monoclinic Re$_2$CrCa$_2$O$_{12}$ [P2$_1$, monoclinic]; r2SCAN meta-GGA; electronic permittivity by r2SCAN: 2.79
Rb2SnCl2F2 [Pnma]; r2SCAN meta-GGA; electronic permittivity by r2SCAN: 2.64
orthorhombic copper(III) oxide [Fdd2, orthorhombic]; r2SCAN meta-GGA; electronic permittivity by r2SCAN: 15.45
LiCaCuGeS4 [Pc]; r2SCAN meta-GGA; electronic permittivity by r2SCAN: 5.37
monoclinic RuFe$_3$S$_8$ [P2/m, monoclinic]; r2SCAN meta-GGA; electronic permittivity by r2SCAN: 15.23
tetragonal TiZr$_2$GeO$_8$ [I-4, tetragonal]; r2SCAN meta-GGA; electronic permittivity by r2SCAN: 5.05
rhombohedral sodium metavanadate [R-3, rhombohedral]; r2SCAN meta-GGA; electronic permittivity by r2SCAN: 4.46
triclinic yttrium zirconate [P-1, triclinic]; r2SCAN meta-GGA; electronic permittivity by r2SCAN: 4.27
tetragonal BeZnSe$_2$ [I-42d, tetragonal]; r2SCAN meta-GGA; electronic permittivity by r2SCAN: 6.00
orthorhombic PtPdS$_2$ [Pmmm, orthorhombic]; r2SCAN meta-GGA; electronic permittivity by r2SCAN: 14.94
monoclinic V$_2$PbBaO$_7$ [Cc, monoclinic]; r2SCAN meta-GGA; electronic permittivity by r2SCAN: 4.28
hexagonal GaGeAsS [P-6m2, hexagonal]; r2SCAN meta-GGA; electronic permittivity by r2SCAN: 8.46
tetragonal zinc cyanamide [P4$_2$/mmc, tetragonal]; r2SCAN meta-GGA; electronic permittivity by r2SCAN: 3.56
tetragonal thallium indium diselenide [I4/mcm, tetragonal]; r2SCAN meta-GGA; electronic permittivity by r2SCAN: 8.44
Al2SiO5 [I41/amd]; r2SCAN meta-GGA; electronic permittivity by r2SCAN: 2.80
orthorhombic Al$_2$CuCsTe$_4$ [Ama2, orthorhombic]; r2SCAN meta-GGA; electronic permittivity by r2SCAN: 5.87
monoclinic ordered CuBSe$_{0.5}$S$_{1.5}$ [C2, monoclinic]; r2SCAN meta-GGA; electronic permittivity by r2SCAN: 8.08
Mg2Ga2(CN2)5 [P-1]; r2SCAN meta-GGA; electronic permittivity by r2SCAN: 3.23
TlPO3 [P-421c]; r2SCAN meta-GGA; electronic permittivity by r2SCAN: 3.30
tetragonal magnesium hydride; r2SCAN meta-GGA; electronic permittivity by r2SCAN: 3.63
tetragonal Mg$_2$GeSe$_4$ [I-42m, tetragonal]; r2SCAN meta-GGA; electronic permittivity by r2SCAN: 4.97
monoclinic ordered WTe$_{0.5}$Se$_{0.5}$S [Cm, monoclinic]; r2SCAN meta-GGA; electronic permittivity by r2SCAN: 11.83
tetragonal CsRuC$_3$N$_3$ [P4bm, tetragonal]; r2SCAN meta-GGA; electronic permittivity by r2SCAN: 4.02
monoclinic AlInSe$_3$ [Cm, monoclinic]; r2SCAN meta-GGA; electronic permittivity by r2SCAN: 6.19